We ran PBEsol on r2SCAN+rVV10 geometries on anatase TiO2 with 1 Y for Ti and 1 Ta for Ti in 8 formula units (lowest arrangement found, stress-free, space group P1, the ideal anatase cell's axes a ≤ b) (remark: not checked against measurements) and found that its average tantalum Born charge along a is 8.78 e, its mean Born effective charge Z*<sub>bb</sub> of Ta is 7.18 e, its avg. Ta Born effective charge (BEC, cc component) is 7.01 e, its average oxygen Born charge along a is -3.14 e, its mean Born effective charge Z*<sub>bb</sub> of O is -3.02 e and its avg. O Born effective charge (BEC, cc component) is -2.67 e. We ran PBEsol on r2SCAN+rVV10 geometries on a perovskite (BaTiO<sub>3</sub>)_8 cell with Sc occupying 1 and Ta occupying 1 of the Ti positions (stress-free monoclinic Cm phase, most stable ordering found, pseudocubic frame with a ≤ b ≤ c) (remark: not checked against measurements) and found that its average tantalum Born charge along a is 7.88 e, its mean Born effective charge Z*<sub>bb</sub> of Ta is 7.88 e, its avg. Ta Born effective charge (BEC, cc component) is 6.92 e, its average scandium Born charge along a is 5.22 e, its mean Born effective charge Z*<sub>bb</sub> of Sc is 5.22 e and its avg. Sc Born effective charge (BEC, cc component) is 4.86 e.